Simulation summary

formula & symmetry & system & method & remark & result \\
\hline
BaSrCuGa & R3m & - & vdW-DF3-opt1 & - & density of states within about 0.2 eV of the Fermi level 0.896 states/eV per atom; mean Fermi velocity 2.666 10⁵ m/s \\
orthorhombic AlRuZr & No. 63 & - & r2SCAN+SOC & - & density of states within about 0.2 eV of the Fermi level 0.536 states/eV per atom \\
trigonal Al2LuSi2 & No. 164 & - & DFT (PBEsol) & - & density of states within about 0.2 eV of the Fermi level 0.292 states/eV per atom \\
orthorhombic NiSi & No. 59 & applied [001]–[010] shear of +1.12% & r2SCAN meta-GGA & - & density of states within about 0.2 eV of the Fermi level 0.257 states/eV per atom; mean Fermi velocity 6.006 10⁵ m/s; energy relative to the unstrained cell 0.612 meV/atom; shear stress 1.546 GPa \\
monoclinic AgBrCl & No. 11 & under uniaxial strain of +1% in the [010] direction & GFN1-xTB (tight binding) & doubtful: it relaxed to a cell whose proportions differ from the given one's by over 8% & density of states within about 0.2 eV of the Fermi level 0.783 states/eV per atom; energy relative to the unstrained cell 0.506 meV/atom; uniaxial stress, positive in tension 0.463 GPa \\
hexagonal Au4LuSn & No. 191 & - & HSE06 hybrid DFT & doubtful: the k-mesh, or the interpolation on it, may be too coarse & density of states within about 0.2 eV of the Fermi level 0.320 states/eV per atom \\
A15 IrV3 & - & (111)-plane biaxial strain: +2.4% & mTASK & - & density of states within about 0.2 eV of the Fermi level 0.443 states/eV per atom \\
orthorhombic CTa2Zr & No. 65 & - & r2SCAN+SOC & - & density of states within about 0.2 eV of the Fermi level 0.538 states/eV per atom; mean Fermi velocity 3.840 10⁵ m/s \\